Calculated properties

Ba₂InO₃Br (P4/nmm) | optB88-vdW (remark: doubtful: it includes the strain energy of another functional's geometry) | E_form: -2.63 eV/atom
InAlSe₂ (Cm) | LDA (remark: doubtful: it includes the strain energy of another functional's geometry) | E_form: -0.60 eV/atom
Ni₂InCuSn₄ (P3̄m1) | r²SCAN | E_form: -0.09 eV/atom
Ir₆GaAl₅ (Cmmm) | AM05 (remark: doubtful: it includes the strain energy of another functional's geometry) | E_form: -0.84 eV/atom
W₃As₄ (I4/mmm) | r²SCAN+SOC | E_form: 0.24 eV/atom
La₃FeO₆ (Cmc2₁), spin-polarized, FM | GGA-PBEsol | E_form: -3.01 eV/atom
Cs₂WBr₄I₂ (I4/mmm) | GGA-PBEsol | E_form: -1.12 eV/atom
Ni5Li2Sn (I4/mmm) | GGA-PBEsol | E_form: -0.02 eV/atom
PbCl2F (I4/mmm) | PBEsol+D3(BJ) (remark: doubtful: it includes the strain energy of another functional's geometry) | E_form: -1.23 eV/atom
SnSi4C5 (Cm) | PET-OMat-S (machine-learned potential) | E_form: -0.01 eV/atom
FeIr₂Al₄ (P4/mmm) | BEEF-vdW | E_form: -0.64 eV/atom
AgAuSn (F-43m) | HSE | E_form: -0.05 eV/atom
CoNiB₂ (Pmc2₁) | SevenNet-l3i5 (machine-learned potential) | E_form: -0.34 eV/atom
SiCP₂ (P2₁) | PET-OMat-S (machine-learned potential) | E_form: 0.42 eV/atom
VWSiC₃ (P3m1) | SCAN | E_form: 0.20 eV/atom
Mg₅CuNi₂O₈ (P4/mmm) | r²SCAN (remark: doubtful) | E_form: -2.22 eV/atom
VNiSi3 (Cmmm) | r²SCAN+rVV10 | E_form: -0.15 eV/atom
Cs₂YbBrCl₃ (Cmcm) | GGA-PBEsol | E_form: -2.28 eV/atom
TaNb₅As₆ (Amm2) | PET-OMat-S (machine-learned potential) | E_form: -0.63 eV/atom
Ag₃Cu₃Sn₂ (Pmmm) | r²SCAN | E_form: 0.13 eV/atom
Nb₃Ge₂ (P4/mbm) | r²SCAN | E_form: -0.50 eV/atom
Fe₂Co₃In (C2/m) | r²SCAN (remark: doubtful: it includes the strain energy of another functional's geometry) | E_form: 0.07 eV/atom
MgMn₂O₈ (P3̄m1) | LAK (remark: doubtful: it includes the strain energy of another functional's geometry) | E_form: -1.44 eV/atom
Nb₂C (P3̄m1) | r²SCAN+D3(BJ)-ATM | E_form: -0.62 eV/atom [measured: Nb2C (phase not stated): formation enthalpy -0.656 eV/atom (298 K)]